Computed values

Within rigid-ion Morse (force field), Ba3SrZr4O12 (space group Im-3m) (remark: doubtful: the cell and its end members may not have kept one structure) is found to have a mixing energy relative to BaZrO₃ and SrZrO₃ in the Pm-3m structure of 0.069 meV/atom.
trigonal BaSr₂Zr₃O₉ (space group P-3m1) was studied in rigid-ion Morse (force field) (remark: doubtful: the cell and its end members may not have kept one structure), where its mixing energy relative to BaZrO₃ and SrZrO₃ in the Pm-3m structure equals 0.389 meV/atom.